Computed values

RPBE ΔSCF on r2SCAN+rVV10 geometries predicts that a surface Ir atom (bonded to 9 Ir, and to C of the adsorbate; 0.1 Å above the adsorbate-free surface's top heavy atom; one of 3 alike) beside the adsorbed product of the step Pt(MeCp)Me3 → Pt(MeCp)Me2* + Me* on adsorbate-free Ir(111) (at a coverage of 0.98/nm²) (remark: its lab check passed, but had no case like this; the product may have lower forms) has a core-level Ir 4f7/2 binding energy (from the Fermi level, calibrated to one measured line) of 60.52 eV and a core-level Ir 4f7/2 binding-energy shift (relative to the substrate's own line) of -0.29 eV.